Calculated properties

Formula, Symmetry, Method, ρ [g/cm3], Average nearest-neighbour interatomic distance [Å], a-axis lattice constant [Å], Cell length c [Å], Mean Cd-site bond distance (CN = 4) [Å]
Cd5S4Te, R3m, DFT (r2SCAN), 4.997, 2.570, 4.250, 52.13, 2.608